{"compound": "glassy ZnSnO3", "system": "reaction Sn-O + NH3 → Sn-NH2 + H-O of one molecule with one Sn-O bond, at one 2.03 Å bond picked as typical, with the attacked Sn bonded to 6 O, and the leaving O to 1 Zn and 2 Sn at angles of 106° and 128° to the bond, with the molecule beside it, before it reacts", "method": "r2SCAN+rVV10", "remark": "a learned potential made the glass; other bonds change too", "separation between the Sn under attack and the departing O [Å]": 2.08, "distance between the attacked Sn and the N of the molecule [Å]": 3.25, "distance of the transferred hydrogen atom from the molecule's nitrogen atom [Å]": 1.03, "separation between the departing oxygen and the hydrogen being transferred [Å]": 2.58}